DFT results

| crystal | symmetry | case | theory | remark | result |
|---|---|---|---|---|---|
| GaAl7O12 | R-3 | Al vacancy, site 18f at 0.0 0.5 0.15 | r²SCAN with HSE06 band edges | - | trap level Et − Ev (2-/3-) 3.34 eV; trap depth Ec − Et (2-/3-) 4.06 eV |
| Bi4Te3S3 | No. 160 | vacant tellurium site (Va_Te), 3a site at (0, 0, 0.19) | DD-RSH-CAM | further charges may be stable | trap level Et − Ev (2+/+) 0.64 eV; trap depth Ec − Et (2+/+) 0.00 eV; trap level Et − Ev (+/0) 0.64 eV; donor ionization energy (+/0) 0.00 eV |
| Sn2ZnO5 | No. 63 | zinc-site erbium (Er_Zn) | r²SCAN with HSE06 band edges | 4f levels left out | trap level Et − Ev (+/0) 2.72 eV; donor ionization energy (+/0) 0.02 eV |
| DyLi3Sb2 | No. 164 | lithium antisite on the dysprosium site (Li_Dy) | hybrid DFT (HSE06) | further charges may be stable; 4f levels left out | acceptor ionization energy (0/-) 0.00 eV; trap depth Ec − Et (0/-) 0.12 eV; trap level Et − Ev (-/2-) 0.02 eV; trap depth Ec − Et (-/2-) 0.10 eV |
| La2Si2O7 | No. 1 | lanthanum-site samarium (Sm_La), 1a site at (0.06, 0.53, 0.48) | r²SCAN with HSE06 band edges | 4f levels left out | acceptor ionization energy (0/-) 5.74 eV; trap depth Ec − Et (0/-) 0.42 eV |
| Zn2P2S6 | No. 12 | sulfur-site chlorine (Cl_S), Wyckoff position 8j (0.25, 0.33, 0.25) | r²SCAN+rVV10 with HSE06 band edges | - | trap level Et − Ev (+/-) 1.67 eV; trap depth Ec − Et (+/-) 1.51 eV |
| CdMgSe2 | No. 115 | cadmium-site indium (In_Cd) | DD-RSH-CAM | further charges may be stable | trap level Et − Ev (+/0) 3.16 eV; donor ionization energy (+/0) 0.04 eV |
| Al2CuAgS4 | No. 121 | copper antisite on the aluminum site (Cu_Al) | r²SCAN with HSE06 band edges | - | trap level Et − Ev (2+/0) 0.19 eV; trap depth Ec − Et (2+/0) 2.39 eV; acceptor ionization energy (0/-) 0.31 eV; trap depth Ec − Et (0/-) 2.26 eV; trap level Et − Ev (-/2-) 1.59 eV; trap depth Ec − Et (-/2-) 0.98 eV |
| tetragonal TiSrO3 | - | titanium-site iron adjacent to a vacant oxygen site (Fe_Ti–Va_O) | DFT (r2SCAN) | sensitive to the host's soft mode; the perfect host can distort, which the reference lacks | trap level Et − Ev (4+/3+) -0.02 eV; trap level Et − Ev (3+/2+) 0.35 eV; trap level Et − Ev (2+/+) 1.11 eV; trap level Et − Ev (+/0) 2.28 eV |
| zinc-blende BeTe | - | beryllium-site lithium (Li_Be) | DD-RSH-CAM | - | acceptor ionization energy (0/-) 0.13 eV; trap depth Ec − Et (0/-) 2.81 eV |
| baddeleyite (ZrO2) | - | zirconium-site aluminum adjacent to zirconium-site hafnium (Al_Zr–Hf_Zr) | DFT (r2SCAN) | - | acceptor ionization energy (0/-) 0.24 eV |
| AuK5P2 | No. 194 | potassium self-interstitial (K_i) | hybrid DFT (HSE06) | - | trap level Et − Ev (+/0) 1.19 eV; donor ionization energy (+/0) 0.04 eV |